{"compound": "triclinic Sn₃Ge₉Si₂", "space_group": "P1", "system": "neutral Si vacancy defect (site 2 of 2), pure-element reservoirs, 28-atom supercell", "method": "PET-MAD-S 1.6 (machine-learned potential)", "ΔEf [eV]": 1.80}
{"compound": "tetragonal LaScPd₆", "space_group": "P4/mmm", "system": "neutral Pd vacancy defect (next to 8 Pd and 4 Sc), pure-element reservoirs, 32-atom supercell", "method": "optB86b-vdW", "remark": "doubtful: it includes the strain energy of another functional's geometry", "ΔEf [eV]": 1.96}
{"compound": "ScRuPtSn", "space_group": "I-4m2", "system": "neutral Ru-on-Sc antisite, 32-atom cell, from the pure elements", "method": "rev-vdW-DF2", "remark": "doubtful: it includes the strain energy of another functional's geometry", "ΔEf [eV]": 3.17}
{"compound": "orthorhombic Ta₂WMo₂", "space_group": "Fmm2", "system": "neutral Ta on the W site, pure-element reservoirs, 35-atom supercell", "method": "DFT-HSE06", "remark": "doubtful: it includes the strain energy of another functional's geometry", "ΔEf [eV]": -0.18}
{"compound": "rhombohedral Y₈Sb₃PTe₄", "space_group": "R3̄m", "system": "neutral Y vacancy defect (next to 3 Sb and 3 Te), pure-element reservoirs, 32-atom supercell", "method": "DFT-PBEsol", "ΔEf [eV]": 2.14}
{"compound": "tetragonal ordered Sn₀.₅Ge₀.₅Si₂N₄", "space_group": "I4̄", "system": "neutral Si on the N site (next to 2 Si), pure-element reservoirs, 28-atom supercell", "method": "r2SCAN+rVV10", "ΔEf [eV]": 7.25}
{"compound": "trigonal InAl₅As₃Sb₃", "space_group": "P3m1", "system": "neutral Al on the Sb site (site 1 of 3), pure-element reservoirs, 36-atom supercell", "method": "DFT-r2SCAN", "ΔEf [eV]": 2.72}
{"compound": "trigonal ordered Cd₀.₈₇₅Zn₀.₁₂₅S₀.₆₂₅Se₀.₃₇₅", "space_group": "P3m1", "system": "neutral interstitial Cd, pure-element reservoirs, 48-atom supercell", "method": "AM05", "remark": "doubtful: it includes the strain energy of another functional's geometry", "ΔEf [eV]": 1.81}
{"compound": "CaMg2AsSb", "space_group": "P3m1", "system": "neutral Mg-on-Ca antisite, 45-atom cell, from the pure elements", "method": "rMS-RPBEl", "ΔEf [eV]": 1.87}
{"compound": "Pb3SeTe2", "space_group": "P-1", "system": "neutral Pb vacancy (next to 3 Se and 3 Te), 24-atom cell, from the pure elements", "method": "DFT-r2SCAN", "ΔEf [eV]": 2.29}
{"compound": "tetragonal Ca₂Cu₄AlGe₃", "space_group": "P4̄m2", "system": "neutral Al on the Cu site (site 3 of 3), pure-element reservoirs, 30-atom supercell", "method": "DFT-HSE06", "remark": "doubtful: it includes the strain energy of another functional's geometry", "ΔEf [eV]": 0.14}
{"compound": "monoclinic ordered Hf₀.₅Ti₀.₅MoN", "space_group": "Pm", "system": "neutral Mo on the Hf site, pure-element reservoirs, 24-atom supercell", "method": "PET-MAD-S 1.6 (machine-learned potential)", "ΔEf [eV]": 1.61}
{"compound": "Si3CSn2", "space_group": "Cm", "system": "neutral Si vacancy (site 3 of 3), 36-atom cell, from the pure elements", "method": "DFT-r2SCAN", "ΔEf [eV]": 3.04}
{"compound": "hexagonal Ti₃ZnC₂", "space_group": "P6₃/mmc", "system": "neutral C vacancy defect, pure-element reservoirs, 48-atom supercell", "method": "DFT-HSE06", "remark": "doubtful: it includes the strain energy of another functional's geometry", "ΔEf [eV]": 2.77}
{"compound": "cubic Sr₃AlO", "space_group": "Pm3̄m", "system": "neutral Sr vacancy defect, pure-element reservoirs, 40-atom supercell", "method": "OFR2", "remark": "doubtful", "ΔEf [eV]": 1.67}
{"compound": "tetragonal MgHf₃Pd₄", "space_group": "P4/mmm", "system": "neutral Hf vacancy defect (site 3 of 3), pure-element reservoirs, 32-atom supercell", "method": "DFT-r2SCAN", "ΔEf [eV]": 1.28}